When CoNiCu₃ (Imm2) is calculated with PET-OMat-S (machine-learned potential), the lowest Γ-point phonon frequency excluding acoustic modes (imaginary reported as negative) is 101.0 cm-1.